{"formula": "SnO (tin(II) oxide)", "sg": "Pca2_1", "measured": "SnO (P4/nmm): smallest direct gap 2.27 eV", "xc": "rVV10", "calculated smallest direct gap [eV]": 2.093}